Task: estimate the the learned potential PET-OMATPES, at its own relaxed structure and not DFT's result for CuNiSO5 in C2/c, #15.
Answer: volume, as a learned potential alone relaxes it 10.73 Å³ per atom, formation energy, as a learned potential alone relaxes it -1.175 eV per atom and energy above rivals, as a learned potential alone relaxes it 57 meV per atom